DFT results

| Formula | Symmetry | Case | Method | Remark | Result | observed |
|---|---|---|---|---|---|---|
| cubic Rb₂KAsBr₆ | #225 | - | HSE06 | - | calculated bandgap 3.68 eV | - |
| Ba2CuMn2F14 | C2/c | - | r2SCAN+U | the magnetic order is undecided | largest atom-resolved magnetic moment 2.46 μ_B; saturation magnetisation μ_0M_s 0.22 T; energy gain of the FM state over the most stable alternative spin configuration -2 meV per magnetic atom | - |
| orthorhombic Bi₆Cr₂O₁₅ | #37 | - | HSE06 | - | ΔE_f -1.31 eV per atom | - |
| In2GeSe | P-4m2 | - | HSE06 with spin-orbit coupling | - | calculated bandgap 0.17 eV | - |
| monoclinic BiGaS₃ | #11 | - | HSE06 | - | calculated lowest direct bandgap 2.44 eV; calculated band gap including spin-orbit coupling 1.81 eV | - |
| cubic Laves phase CaIr₂ | - | - | r²SCAN | - | ΔE_f -0.52 eV per atom | - |
| orthorhombic CuGaSeS | #24 | (101) facet | r²SCAN | - | surface energy σ 0.51 J/m² | - |
| hexagonal Y₂MnRu₃ | #194 | - | r²SCAN | - | modulus of rigidity (G) 30 GPa; Young's modulus (Y) 85 GPa | - |
| monoclinic V₂F₇ | #15 | - | r2SCAN+U | - | volume 14.3 Å³/atom | - |
| hexagonal Ti₂InC | #194 | - | r²SCAN | - | density 6.16 g cm⁻³; energy above the convex hull of competing phases -42 meV atom⁻¹; cohesive energy (E_coh) 5.64 eV per atom; DOS at the Fermi level 0.28 per eV per atom | density = 6.19 g/cm³ (X-ray diffraction) |
| orthorhombic TiNiAs | #62 | - | r²SCAN | - | ΔE_f -0.83 eV per atom | - |
| HfV2O6 | P42/mnm | - | r2SCAN+U | - | largest atom-resolved magnetic moment 0.84 μ_B; saturation magnetisation μ_0M_s 0.24 T; energy gain of the FM state over the most stable alternative spin configuration 11 meV per magnetic atom | - |